First-principles data

## intermetallic Mg2NiZn (Fm-3m, cubic)
r2SCAN meta-GGA results
ΔE_f: -0.08 eV/atom

## cadmium metasilicate (Ibam, orthorhombic)
WC results
remark: doubtful: it includes the strain energy of another functional's geometry
ΔE_f: -2.08 eV/atom
measured: CdSiO3 (monoclinic, P21/c): formation enthalpy = -1189 kJ/mol (298 K)

## intermetallic TaRh (P4/mmm, tetragonal)
MS2 results
ΔE_f: -0.48 eV/atom

## AgAl2S3I (Cm, monoclinic)
r2SCAN+SOC results
ΔE_f: -0.99 eV/atom

## Hf2GaC (R3m)
GGA-PBEsol results
ΔE_f: -0.78 eV/atom

## intermetallic Cu5Au (C2/m, monoclinic)
PET-MAD-S 1.6 (machine-learned potential) results
ΔE_f: -0.01 eV/atom

## intermetallic Pt3Au6ZnHg2 (Cmm2, orthorhombic)
BEEF-vdW results
ΔE_f: 0.01 eV/atom

## Si2CGe (I-42d, tetragonal)
mBEEF results
remark: doubtful: it includes the strain energy of another functional's geometry
ΔE_f: 0.11 eV/atom

## thortveitite-type cadmium pyrovanadate
DFT-LDA results
remark: doubtful: it includes the strain energy of another functional's geometry
ΔE_f: -2.19 eV/atom

## AlGa4N3O3 (Pmm2)
DFT-LDA results
ΔE_f: -1.53 eV/atom

## intermetallic InSn (Pm-3m, cubic)
r2SCAN meta-GGA results
ΔE_f: 0.14 eV/atom

## intermetallic Ag3Au2Zn (P4/mmm, tetragonal)
GGA-PBEsol results
ΔE_f: -0.04 eV/atom

## ordered Cd0.6Hg0.4Se0.6Te0.4 (Cm, monoclinic)
GGA-PBEsol results
ΔE_f: -0.36 eV/atom

## Sc4BiSb3S4 (I4mm, tetragonal)
optB88-vdW results
remark: doubtful: it includes the strain energy of another functional's geometry
ΔE_f: -1.33 eV/atom

## TeAsCl (P63mc, hexagonal)
r2SCAN+rVV10 results
remark: doubtful: it includes the strain energy of another functional's geometry
ΔE_f: -0.40 eV/atom

## Hf3SiC (Pm-3m, cubic)
OFR2 results
ΔE_f: -0.42 eV/atom

## intermetallic NbPt3 (Pm-3m, cubic)
MACE-MPA-0 (machine-learned potential) results
ΔE_f: -0.50 eV/atom

## ordered CsSnBr1.5ClI0.5 (Amm2, orthorhombic)
r2SCAN meta-GGA results
ΔE_f: -1.48 eV/atom

## barium gallium arsenide (BaGa2As2) (R-3m, rhombohedral)
HSE06 hybrid DFT results
remark: doubtful: it includes the strain energy of another functional's geometry
ΔE_f: -0.74 eV/atom

## Au3AsSe4 (P-43m, cubic)
GGA-PBEsol results
ΔE_f: 0.10 eV/atom

## cadmium zinc telluride (CdZn2Te3) (Cmc21, orthorhombic)
r2SCAN meta-GGA results
ΔE_f: -0.55 eV/atom

## ordered In0.4Al0.6P0.8As0.2 (R3m, rhombohedral)
GGA-PBEsol results
ΔE_f: -0.38 eV/atom

## intermetallic RuIrGa2 (P4/mmm, tetragonal)
r2SCAN meta-GGA results
ΔE_f: -0.45 eV/atom

## intermetallic SrMgZn2 (Amm2, orthorhombic)
optPBE-vdW results
ΔE_f: -0.18 eV/atom

## yttrium tungsten nitride (YWN3) (Cmcm, orthorhombic)
MS2 results
remark: doubtful: it includes the strain energy of another functional's geometry
ΔE_f: -1.02 eV/atom

## sodium bismuth fluoride (Na5BiF8) (C2/m, monoclinic)
r2SCAN meta-GGA results
ΔE_f: -2.80 eV/atom

## AlGa3N2AsSb (Pmm2, orthorhombic)
GGA-PBEsol results
ΔE_f: -0.10 eV/atom

## CsNaGe2F6 (Pm)
PET-MAD-S 1.6 (machine-learned potential) results
ΔE_f: -2.59 eV/atom

## Pt8Sn (I4/mmm)
AM05 results
remark: doubtful: it includes the strain energy of another functional's geometry
ΔE_f: -0.17 eV/atom

## TaNb2Mo3 (P4/mmm)
TPSS results
ΔE_f: -0.15 eV/atom

## WPt2S6 (C2/m)
SCAN+rVV10 results
ΔE_f: -0.44 eV/atom

## AgInSnTeSe3 (P1, triclinic)
r2SCAN meta-GGA results
ΔE_f: -0.44 eV/atom